Compound & Space group & Case & Theory & Remark & Mg self-force constant along the softest principal axis [eV/Å²] & Middle eigenvalue of the on-site force-constant matrix of Mg [eV/Å²] & Mg self-force constant along the stiffest principal axis [eV/Å²] \\
\hline
3C-SiC & F-43m & Mg on C's site, charge +1, 1 unpaired electron, Mg relaxed off the site, like an interstitial beside a vacancy & HSE06 hybrid DFT & rough, as its electronic state depends on the k-points & 11.4 & 19.9 & 21.4 \\